Relaxed structures from a DFT study of these cases:
- an O vacancy with added 2 H near the interface of Al2O3 on cation-terminated In0.5Ga0.5As(001)
- an O vacancy near the interface of Al2O3 on cation-terminated In0.5Ga0.5As(001)

They can include metastable forms and reference structures, such as a clean host or a free molecule. Learned potentials proposed many of the starting structures, and made any amorphous part.

A periodic cell (Al58As48Ga28H4In28O97, charge +2), relaxed in r2SCAN:
263
Lattice="11.849 0 0 0 11.7451 0 0.4268 0.5867 31.418" pbc="T T T"
In 0.512 0.064 0.147
Ga 9.084 3.104 0.11
In 6.547 5.631 0.063
O 7.916 10.586 0.166
Ga 2.688 3.313 0.264
In 11.445 6.593 0.315
In 6.159 0.04 0.502
Ga 2.948 9.143 0.905
Ga 9.01 9.264 0.894
As 4.393 4.753 1.519
As 7.654 1.812 1.678
As 10.255 4.696 1.663
As 1.709 1.684 1.849
As 7.549 7.477 1.767
As 1.561 7.461 1.86
As 10.569 10.781 1.921
As 4.437 10.632 2.036
In 0.062 3.232 3.131
In 5.933 3.287 3.091
Ga 9.039 0.387 3.246
Ga 3.119 6.087 3.212
Ga 8.899 6.083 3.256
In 6.022 8.976 3.312
Ga 3.027 0.366 3.419
In 0.109 9.121 3.35
As 1.697 4.652 4.641
As 7.65 10.57 4.633
As 4.471 1.83 4.728
As 10.321 1.872 4.722
As 7.525 4.66 4.697
As 4.342 7.614 4.738
As 10.3 7.594 4.683
As 1.697 10.579 4.808
In 6.05 0.283 6.132
In 0.108 6.157 6.113
Ga 8.97 9.113 6.137
In 11.9 0.35 6.17
Ga 3.049 3.251 6.166
Ga 8.936 3.275 6.179
In 5.99 6.175 6.178
Ga 3.04 9.115 6.23
As 1.67 1.806 7.633
As 7.595 1.789 7.622
As 4.385 4.723 7.638
As 10.325 4.742 7.614
As 1.65 7.642 7.631
As 7.585 7.682 7.62
As 4.42 10.608 7.628
As 10.303 10.603 7.61
Ga 3.034 0.329 9.072
Ga 8.955 0.34 9.073
In 6.011 3.273 9.082
In 11.913 3.276 9.095
Ga 3.025 6.193 9.074
Ga 8.975 6.228 9.065
In 5.992 9.147 9.105
In 11.889 9.127 9.065
As 4.406 1.809 10.528
As 7.605 4.777 10.537
As 4.384 7.648 10.541
As 1.628 10.612 10.514
As 7.584 10.646 10.545
As 10.301 1.815 10.557
As 1.643 4.781 10.553
As 10.309 7.68 10.572
Ga 3.042 3.304 11.931
Ga 2.963 9.104 11.931
In 11.873 0.314 12.001
In 6.029 0.405 12.016
Ga 8.975 3.341 12.008
In 6.034 6.252 12.025
Ga 8.92 9.168 11.983
In 11.919 6.238 12.063
As 4.355 10.585 13.303
As 1.652 1.855 13.353
As 4.409 4.751 13.43
As 7.609 1.911 13.498
As 10.319 4.786 13.548
As 7.582 7.769 13.518
As 10.244 10.61 13.483
As 1.627 7.75 13.551
Ga 2.978 0.291 14.666
Ga 8.932 0.393 14.921
In 11.965 3.259 14.921
Ga 3.072 6.225 14.865
In 5.886 9.252 14.895
In 6.006 3.373 14.97
Ga 8.972 6.33 14.984
In 11.744 9.141 15.028
As 4.363 1.655 16.153
As 1.573 10.766 16.242
As 1.767 4.754 16.339
As 10.432 1.711 16.405
As 4.421 7.649 16.419
As 7.346 10.882 16.376
As 7.558 4.917 16.451
As 10.259 7.724 16.682
Ga 2.961 3.001 17.545
Ga 9.361 3.603 17.504
Ga 2.706 9.006 17.457
In 6.684 7.132 17.68
Ga 8.436 9.187 17.718
H 10.549 4.702 17.819
In 0.408 0.573 18.019
In 12.064 6.052 17.974
In 5.661 0.49 18.082
O 1.454 7.78 18.194
O 1.585 2.236 18.622
O 4.276 3.204 18.884
O 8.748 3.052 19.075
O 2.599 9.883 19.148
O 8.587 10.332 19.3
O 3.991 0.668 19.561
Al 5.018 4.564 19.648
O 7.056 0.964 19.728
H 7.37 5.265 19.748
O 3.933 5.871 19.665
Al 1.186 8.635 19.694
O 5.564 10.35 19.733
O 0.798 4.779 19.769
O 6.506 5.708 19.838
O 11.416 9.383 19.888
O 11.59 11.859 19.953
Al 1.185 3.105 20.081
Al 3.838 10.723 20.108
Al 10.19 10.689 20.136
Al 7.127 10.994 20.229
Al 8.52 1.868 20.257
H 7.557 8.244 20.34
Al 4.216 2.142 20.526
O 11.891 7.164 20.567
O 11.528 2.6 20.882
O 5.579 3.421 20.938
Al 3.262 6.69 20.983
O 2.386 8.176 20.977
O 9.492 0.561 21.099
O 2.726 3.06 21.15
Al 0.475 5.655 21.24
O 7.328 8.019 21.256
Al 10.994 8.448 21.438
Al 6.256 6.605 21.499
O 9.569 9.68 21.544
Al 11.479 0.89 21.633
O 8.633 3.135 21.634
O 3.152 10.566 21.816
O 2.154 5.655 22.008
O 7.2 11.3 21.987
O 4.429 1.051 22.092
Al 10.39 3.357 22.054
Al 6.945 3.606 22.091
O 4.643 6.879 22.073
O 11.001 5.002 22.264
O 1.317 0.977 22.363
O 6.945 5.337 22.481
O 9.924 7.436 22.516
Al 2.214 9.155 22.47
Al 2.832 4.079 22.614
Al 8.532 8.556 22.606
O 0.405 9.054 22.563
Al 5.998 0.628 22.744
Al 9.079 11.317 22.772
Al 2.9 12.053 22.82
O 10.959 11.411 22.955
O 6.613 2.289 23.163
O 11.027 2.28 23.292
O 4.218 4.629 23.542
Al 10.28 6.082 23.577
O 1.484 3.717 23.7
O 2.938 8.057 23.68
Al 1.047 1.983 23.849
Al 3.827 6.497 23.8
O 7.583 7.633 23.842
O 8.647 9.887 23.806
O 8.889 0.981 23.906
Al 11.888 10.235 23.862
O 1.865 10.324 24.111
Al 7.26 5.945 24.162
O 2.853 1.284 24.333
O 8.966 5.146 24.281
O 11.776 6.373 24.494
O 6.216 11.998 24.471
Al 7.4 1.569 24.581
Al 1.134 5.095 24.83
O 5.315 6.652 24.757
Al 10.306 1.584 24.941
Al 2.453 8.958 25.135
O 12.095 1.3 25.242
Al 5.003 4.596 25.237
O 6.783 4.604 25.202
O 2.698 5.794 25.195
Al 8.182 8.868 25.181
O 11.068 9.534 25.258
O 6.366 9.421 25.429
O 9.489 7.506 25.558
Al 8.555 4.043 25.736
O 10.27 3.286 25.805
Al 11.439 7.768 25.77
Al 3.71 1.397 25.915
Al 5.417 8.036 25.94
O 7.885 2.397 25.984
O 4.605 2.978 25.957
Al 6.087 11.072 25.995
O 1.292 8.268 26.236
O 3.769 8.654 26.246
O 9.746 12.172 26.304
O 1.034 4.26 26.375
O 4.571 11.728 26.563
O 8.603 9.635 26.749
Al 10.3 10.452 26.743
Al 0.75 0.971 26.878
O 4.531 5.303 26.917
O 2.399 1.44 27.13
Al 2.64 5.024 27.078
O 11.157 6.533 27.085
Al 9.392 6.596 27.085
O 6.606 7.351 27.087
O 12.114 11.102 27.111
Al 11.413 3.596 27.156
O 8.702 4.998 27.245
O 6.959 11.987 27.264
Al 8.467 1.225 27.419
Al 2.629 8.031 27.645
Al 4.868 3.612 27.755
O 11.544 1.986 27.891
O 1.927 6.39 27.984
Al 7.642 8.763 28.093
O 3.119 3.742 28.237
Al 5.606 6.276 28.182
O 10.836 9.378 28.225
O 6.046 9.626 28.393
Al 5.432 12.066 28.423
O 4.925 2.037 28.464
O 8.653 2.643 28.496
O 6.242 4.577 28.51
Al 12.118 6.15 28.495
O 8.882 7.409 28.498
O 4.183 7.484 28.453
O 11.738 4.44 28.727
O 1.997 9.454 28.718
Al 0.393 10.317 28.659
Al 3.085 1.899 28.791
Al 7.981 4.203 28.753
O 9.278 12.036 28.872
O 3.718 11.859 29.171
Al 10.683 1.266 29.311
Al 10.004 8.425 29.502
Al 5.207 8.521 29.458
O 8.442 9.466 29.546
O 11.455 7.151 29.709
O 6.239 7.098 29.752
Al 3.042 10.428 29.805
Al 8.112 11.13 29.839
O 11.818 11.661 29.773
O 1.701 2.072 29.92
O 6.529 11.948 29.872
Al 0.637 3.487 30.075
O 8.332 4.737 30.444
O 10.891 2.61 30.577
O 4.213 9.348 30.611
H 4.117 3.221 30.688
O 1.508 4.627 31.065
O 10.48 8.801 31.2
O 2.163 10.731 31.285

A periodic cell (Al58As48Ga28H4In28O97, charge +2), relaxed in r2SCAN:
263
Lattice="11.849 0 0 0 11.7451 0 0.4268 0.5867 31.418" pbc="T T T"
In 6.553 5.628 0.042
In 0.5 0.081 0.121
Ga 9.093 3.108 0.089
O 7.94 10.625 0.134
Ga 2.692 3.307 0.243
In 11.453 6.603 0.31
In 6.166 0.061 0.453
Ga 2.943 9.167 0.894
Ga 9.013 9.282 0.867
As 4.399 4.751 1.509
As 7.662 1.817 1.666
As 10.264 4.698 1.651
As 7.559 7.486 1.75
As 1.711 1.686 1.836
As 1.569 7.476 1.855
As 10.574 10.786 1.916
As 4.457 10.646 2.012
In 0.071 3.236 3.13
In 5.944 3.29 3.085
Ga 9.046 0.389 3.243
Ga 3.131 6.094 3.204
Ga 8.909 6.088 3.245
In 6.033 8.984 3.3
Ga 3.042 0.37 3.404
In 0.113 9.127 3.351
As 1.71 4.656 4.643
As 7.662 10.569 4.639
As 4.485 1.829 4.727
As 10.334 1.869 4.725
As 7.54 4.659 4.696
As 4.359 7.617 4.738
As 10.313 7.59 4.686
As 1.715 10.581 4.803
In 6.064 0.286 6.143
In 0.121 6.155 6.125
Ga 8.984 9.105 6.144
In 11.918 0.346 6.174
Ga 3.063 3.249 6.168
Ga 8.948 3.27 6.187
In 6.006 6.174 6.18
Ga 3.055 9.115 6.235
As 1.691 1.798 7.644
As 7.616 1.781 7.647
As 4.406 4.716 7.647
As 10.34 4.732 7.629
As 1.669 7.639 7.646
As 7.604 7.67 7.634
As 4.436 10.606 7.642
As 10.326 10.59 7.619
Ga 3.055 0.326 9.095
Ga 8.981 0.316 9.094
In 6.025 3.268 9.105
In 11.927 3.259 9.107
Ga 3.048 6.185 9.088
Ga 8.992 6.213 9.089
In 6.011 9.14 9.115
In 11.909 9.121 9.091
As 1.655 10.601 10.549
As 4.427 1.801 10.564
As 10.339 1.779 10.584
As 1.66 4.767 10.562
As 7.624 4.764 10.574
As 4.412 7.638 10.561
As 10.33 7.667 10.601
As 7.609 10.617 10.573
In 6.06 0.384 12.041
Ga 3.052 3.303 11.96
Ga 8.996 3.294 12.021
Ga 2.999 9.093 11.962
Ga 8.935 9.134 12.031
In 11.912 0.292 12.062
In 11.952 6.226 12.082
In 6.065 6.26 12.064
As 4.407 10.554 13.346
As 1.698 1.845 13.417
As 4.407 4.776 13.449
As 7.642 1.875 13.534
As 10.353 4.744 13.541
As 10.264 10.574 13.531
As 1.663 7.731 13.584
As 7.616 7.739 13.608
Ga 3.048 12.017 14.711
In 5.98 3.346 14.939
Ga 3.107 6.242 14.942
Ga 8.965 0.355 14.985
In 11.975 3.251 14.959
Ga 8.993 6.202 15.02
In 5.92 9.248 14.99
In 11.758 9.076 15.062
As 4.485 1.598 16.212
As 1.553 10.782 16.228
As 10.431 1.731 16.447
As 1.815 4.702 16.381
As 7.551 4.801 16.472
As 4.481 7.654 16.531
As 7.399 10.868 16.496
As 10.296 7.579 16.706
Ga 2.716 9.061 17.431
Ga 3.074 2.95 17.573
Ga 9.067 3.306 17.716
Ga 8.417 9.024 17.712
In 6.73 6.911 17.849
In 0.399 0.591 18.032
In 0.356 6.082 18.016
In 6.112 0.967 18.221
O 1.463 7.864 18.187
O 1.672 2.193 18.633
O 8.03 2.042 18.676
H 9.943 4.17 18.701
O 4.436 3.235 18.862
O 2.562 9.978 19.131
H 5.403 9.325 19.189
O 8.516 10.192 19.353
O 4.21 0.662 19.547
Al 4.914 4.747 19.643
O 3.584 5.826 19.606
Al 1.178 8.706 19.687
O 0.758 4.762 19.75
O 6.253 5.966 19.762
O 11.375 9.392 19.886
O 5.466 9.959 19.923
O 11.537 11.86 19.963
Al 1.245 3.102 20.063
Al 10.141 10.701 20.148
Al 3.732 10.828 20.121
Al 8.272 1.722 20.387
H 7.929 7.881 20.42
Al 4.411 2.191 20.54
O 11.924 7.177 20.547
O 6.574 1.284 20.631
Al 7.192 10.098 20.556
O 11.552 2.586 20.805
O 5.457 3.708 21.011
Al 3.19 6.744 20.967
O 2.377 8.273 20.972
O 9.392 0.509 21.099
O 2.77 3.087 21.105
O 7.346 8.194 21.143
Al 0.48 5.655 21.22
O 8.66 3.24 21.335
Al 6.203 6.647 21.382
Al 11.013 8.442 21.428
Al 11.495 0.914 21.636
O 9.554 9.666 21.571
O 3.123 10.656 21.817
Al 10.394 3.367 21.919
Al 6.967 3.75 21.942
O 2.125 5.7 22.021
O 4.611 6.937 22.011
O 7.193 10.995 22.034
O 4.424 1.154 22.108
O 10.997 4.999 22.215
O 1.324 1.019 22.337
Al 6.139 0.753 22.395
O 7.013 5.476 22.4
O 9.929 7.412 22.482
Al 2.201 9.225 22.488
Al 2.861 4.112 22.565
O 0.387 9.074 22.563
Al 8.618 8.574 22.723
Al 2.942 0.429 22.797
Al 9.094 11.298 22.799
O 10.964 11.425 22.935
O 6.724 2.437 23.047
O 10.993 2.296 23.199
O 4.213 4.698 23.529
Al 10.297 6.049 23.539
O 1.488 3.756 23.65
O 2.94 8.105 23.667
O 8.87 1.004 23.843
Al 1.049 2.029 23.82
Al 3.824 6.545 23.777
O 7.59 7.699 23.858
O 8.764 9.899 23.894
Al 11.879 10.254 23.874
Al 7.248 6 24.116
O 1.84 10.335 24.121
O 8.954 5.177 24.243
O 2.81 1.359 24.316
O 6.21 12.093 24.266
Al 7.368 1.651 24.466
O 11.766 6.383 24.474
O 5.319 6.725 24.721
Al 1.15 5.123 24.796
Al 10.28 1.618 24.89
Al 2.446 8.98 25.138
O 12.069 1.341 25.194
Al 5 4.641 25.208
O 6.777 4.668 25.168
O 2.697 5.84 25.184
Al 8.181 8.903 25.242
O 11.081 9.546 25.273
O 6.375 9.491 25.403
O 9.479 7.537 25.58
Al 8.543 4.078 25.694
O 10.268 3.322 25.755
Al 11.432 7.781 25.771
Al 6.072 11.188 25.8
Al 3.699 1.45 25.869
O 7.886 2.424 25.9
O 4.604 3.022 25.916
Al 5.421 8.104 25.915
O 1.292 8.271 26.234
O 3.768 8.688 26.243
O 9.741 12.19 26.242
O 1.043 4.277 26.337
O 4.555 11.76 26.436
Al 10.298 10.479 26.745
Al 0.739 1.001 26.829
O 8.609 9.664 26.792
O 4.535 5.336 26.891
O 2.39 1.461 27.091
Al 11.413 3.624 27.113
Al 2.644 5.046 27.054
O 11.156 6.535 27.077
Al 9.39 6.609 27.09
O 6.604 7.407 27.067
O 12.103 11.137 27.099
O 8.697 5.01 27.221
O 6.937 12.009 27.152
Al 8.45 1.234 27.34
Al 2.632 8.046 27.637
Al 4.873 3.627 27.718
O 11.536 2.01 27.848
O 1.933 6.401 27.978
Al 7.641 8.785 28.116
O 3.128 3.755 28.206
Al 5.607 6.301 28.151
O 10.853 9.386 28.218
O 4.928 2.032 28.394
O 8.636 2.638 28.439
O 4.186 7.504 28.446
O 6.059 9.656 28.441
Al 5.455 12.052 28.352
O 6.242 4.594 28.477
Al 12.125 6.159 28.484
O 8.881 7.417 28.506
Al 0.399 10.341 28.643
Al 3.095 1.898 28.744
Al 7.977 4.2 28.721
O 11.748 4.446 28.696
O 1.998 9.472 28.706
O 9.282 12.03 28.795
O 3.74 11.848 29.104
Al 10.669 1.282 29.259
Al 10.02 8.434 29.496
Al 5.208 8.528 29.465
O 8.465 9.477 29.562
O 6.244 7.103 29.734
O 11.458 7.15 29.705
Al 3.056 10.441 29.782
Al 8.131 11.149 29.806
O 11.802 11.683 29.754
O 6.56 11.991 29.812
O 1.715 2.071 29.883
Al 0.647 3.485 30.036
O 8.334 4.725 30.417
O 10.889 2.616 30.538
O 4.204 9.353 30.61
H 4.131 3.219 30.672
O 1.513 4.617 31.04
O 10.501 8.814 31.195
O 2.179 10.768 31.26

A periodic cell (Al58As48Ga28H4In28O97), relaxed in r2SCAN:
263
Lattice="11.849 0 0 0 11.7451 0 0.4268 0.5867 31.418" pbc="T T T"
In 6.54 5.653 0.023
In 0.5 0.11 0.084
Ga 9.108 3.143 0.102
O 7.916 10.613 0.147
Ga 2.692 3.327 0.254
In 11.448 6.619 0.283
In 6.16 0.07 0.473
Ga 2.939 9.166 0.865
Ga 9.005 9.288 0.873
As 4.41 4.76 1.522
As 7.675 1.825 1.667
As 10.279 4.719 1.661
As 1.713 1.683 1.834
As 1.573 7.474 1.839
As 7.558 7.483 1.754
As 10.583 10.791 1.902
As 4.448 10.635 2.01
In 0.078 3.234 3.132
In 5.955 3.29 3.09
Ga 9.052 0.383 3.239
Ga 3.134 6.096 3.206
Ga 8.913 6.087 3.251
In 6.031 8.98 3.301
In 0.119 9.126 3.336
Ga 3.039 0.361 3.404
As 1.719 4.65 4.643
As 7.668 10.559 4.635
As 4.494 1.814 4.721
As 10.341 1.858 4.725
As 7.553 4.649 4.704
As 4.367 7.608 4.744
As 10.329 7.582 4.681
As 1.721 10.565 4.805
In 6.068 0.267 6.147
In 0.129 6.142 6.134
Ga 8.995 9.089 6.14
In 11.922 0.329 6.177
Ga 3.072 3.232 6.168
Ga 8.956 3.249 6.2
In 6.014 6.159 6.19
Ga 3.064 9.101 6.246
As 1.703 1.775 7.638
As 4.417 4.688 7.646
As 10.358 4.706 7.634
As 7.622 7.656 7.629
As 10.341 10.559 7.617
As 7.624 1.748 7.653
As 1.683 7.62 7.653
As 4.451 10.583 7.653
Ga 3.06 0.301 9.107
Ga 8.991 0.27 9.103
In 6.025 3.231 9.119
In 11.942 3.224 9.122
Ga 3.063 6.156 9.098
Ga 9.005 6.191 9.09
In 6.037 9.118 9.133
In 11.928 9.102 9.112
As 10.357 1.719 10.575
As 4.424 1.765 10.578
As 1.682 4.728 10.564
As 7.64 4.729 10.551
As 4.445 7.6 10.555
As 10.351 7.632 10.6
As 1.669 10.584 10.567
As 7.638 10.577 10.603
Ga 9.01 3.243 11.994
Ga 3.05 3.259 12.001
Ga 3.045 9.069 11.961
In 6.064 0.346 12.06
In 11.914 0.255 12.112
In 6.085 6.204 12.074
In 11.96 6.173 12.09
Ga 8.973 9.08 12.077
As 4.453 10.496 13.364
As 1.665 1.838 13.465
As 7.619 1.895 13.514
As 4.435 4.721 13.462
As 10.371 4.651 13.508
As 1.734 7.651 13.534
As 7.678 7.617 13.614
As 10.291 10.52 13.587
Ga 3.064 11.988 14.686
Ga 8.911 0.371 14.957
In 6.02 3.373 15.031
Ga 3.15 6.182 14.974
In 11.863 8.935 15.049
In 5.999 9.13 14.98
In 11.966 3.277 15.074
Ga 9.045 6.037 15.068
As 4.448 1.603 16.185
As 1.628 10.71 16.172
As 7.502 10.718 16.435
As 10.36 1.714 16.477
As 1.814 4.737 16.467
As 4.592 7.539 16.517
As 7.601 4.726 16.655
As 10.359 7.395 16.664
Ga 9.862 9.895 17.258
Ga 2.913 9.05 17.372
Ga 3.021 2.908 17.599
In 0.308 0.419 17.973
Ga 8.867 2.93 17.991
In 6.847 6.944 18.029
In 5.99 0.65 18.068
O 1.532 7.992 18.125
In 0.444 6.186 18.205
O 1.611 2.062 18.552
O 7.88 1.469 18.905
O 4.354 3.273 18.906
H 8.256 11.252 18.883
H 9.61 3.725 19.099
O 2.756 10.062 19.055
O 8.499 10.426 19.353
O 3.441 6.009 19.475
Al 1.374 8.984 19.548
Al 7.076 9.24 19.521
O 4.425 0.655 19.584
O 0.746 4.601 19.698
Al 4.652 4.817 19.673
O 6.158 5.78 19.79
O 5.559 9.972 19.824
O 11.539 9.338 19.867
Al 1.169 2.931 20.018
O 11.697 11.77 19.997
Al 4.005 10.754 20.119
Al 10.261 10.651 20.183
O 11.786 6.921 20.433
Al 4.392 2.232 20.546
Al 8.015 1.475 20.742
O 11.495 2.505 20.819
O 6.294 2.209 20.891
Al 3.108 6.787 20.945
O 2.276 8.301 20.921
O 2.626 2.913 21.05
O 9.591 0.49 21.134
Al 0.476 5.473 21.186
O 4.784 4.054 21.326
O 7.039 8.268 21.289
Al 11.056 8.287 21.309
O 9.582 9.412 21.301
Al 6.128 6.548 21.365
O 8.582 3.088 21.515
Al 11.468 0.859 21.643
H 6.359 8.834 21.71
O 3.184 10.611 21.79
Al 10.32 3.271 21.934
Al 6.739 3.678 21.906
O 2.136 5.636 21.939
O 4.544 6.934 21.983
O 7.361 11.946 21.952
O 4.316 1.194 22.157
O 10.992 4.888 22.222
O 1.277 0.928 22.404
Al 3.103 4.081 22.386
O 6.964 5.423 22.399
Al 2.165 9.227 22.445
O 9.954 7.356 22.486
O 0.347 9.019 22.528
Al 5.989 1.096 22.621
Al 8.636 8.555 22.557
Al 8.994 11.554 22.831
Al 2.892 12.089 22.819
O 10.88 11.415 23.001
O 11.035 2.306 23.25
O 6.517 2.704 23.366
Al 10.327 5.985 23.495
O 1.653 3.741 23.598
O 2.902 8.094 23.622
O 4.194 4.748 23.677
O 8.621 9.982 23.659
Al 1.085 2.06 23.8
Al 3.834 6.558 23.814
O 7.66 7.717 23.82
Al 11.829 10.211 23.81
O 8.857 1.198 23.974
Al 7.274 6.023 24.082
O 1.807 10.326 24.055
O 8.968 5.198 24.262
O 6.188 0.467 24.39
O 2.833 1.26 24.368
O 11.784 6.341 24.451
Al 7.338 1.796 24.616
Al 1.226 5.098 24.72
O 5.348 6.852 24.68
Al 10.342 1.701 24.92
Al 2.425 8.979 25.082
Al 8.214 8.96 25.115
O 12.122 1.463 25.242
Al 5.065 4.575 25.221
O 2.668 5.945 25.237
O 11.043 9.556 25.238
O 6.814 4.783 25.255
O 6.396 9.555 25.373
O 9.493 7.582 25.572
Al 8.559 4.152 25.725
Al 11.429 7.765 25.709
O 10.268 3.375 25.793
Al 3.721 1.426 25.894
Al 5.431 8.171 25.881
Al 6.112 11.228 25.87
O 4.665 2.982 25.963
O 7.854 2.532 26.076
O 1.273 8.311 26.206
O 3.758 8.753 26.195
O 9.779 0.509 26.28
O 1.078 4.297 26.304
O 4.6 11.775 26.558
O 8.616 9.724 26.702
Al 10.319 10.516 26.707
Al 0.771 1.048 26.848
O 4.566 5.34 26.866
Al 2.656 5.102 27.018
O 2.427 1.478 27.135
Al 11.46 3.67 27.098
O 11.165 6.563 27.058
Al 9.401 6.657 27.07
O 6.606 7.473 27.06
O 12.126 11.173 27.063
O 6.979 12.058 27.213
O 8.736 5.054 27.265
Al 8.489 1.288 27.384
Al 2.63 8.093 27.586
Al 4.89 3.651 27.736
O 11.578 2.068 27.872
O 1.948 6.451 27.973
Al 7.653 8.847 28.042
Al 5.63 6.327 28.105
O 3.142 3.807 28.203
O 10.845 9.455 28.214
O 4.197 7.549 28.383
O 6.064 9.707 28.418
Al 5.448 12.091 28.373
O 4.947 2.082 28.473
O 8.795 2.675 28.542
O 6.284 4.616 28.472
Al 12.139 6.21 28.457
O 8.884 7.477 28.474
Al 0.395 10.407 28.621
Al 8.027 4.227 28.733
O 11.788 4.496 28.69
O 1.993 9.519 28.68
Al 3.114 1.948 28.77
O 9.277 12.061 28.831
Al 10.619 1.394 29.247
O 3.741 11.897 29.16
Al 5.212 8.557 29.419
Al 10.012 8.485 29.471
O 8.453 9.516 29.523
O 6.217 7.116 29.725
O 11.46 7.194 29.683
O 11.796 11.763 29.725
Al 3.048 10.466 29.768
Al 8.118 11.175 29.81
O 6.55 12.016 29.843
O 1.744 2.132 29.918
Al 0.667 3.54 30.035
O 8.342 4.763 30.44
O 10.917 2.679 30.569
O 4.2 9.364 30.58
H 4.146 3.263 30.689
O 1.52 4.661 31.068
O 10.477 8.825 31.185
O 2.159 10.766 31.251
